Calculated properties

We ran PBEsol ΔSCF on r2SCAN geometries on an O vacancy (V_O) in cuprite dicopper oxide (charge 0, atom: Cu with 1 O at 1.94 Å and 3 Cu at 2.43 to 2.44 Å, 1.5 Å from the defect) (remark: such values missed their lab check, which had only other elements) and found that its ΔEB(Cu 2p) relative to the perfect crystal is -0.09 eV.